Computed values

Q: What does DFT-HSE06 give for Si$_{3}$P$_{2}$ [C2/m, no. 12]?
A: The computed minimum vertical gap between the valence and conduction bands is 1.71 eV.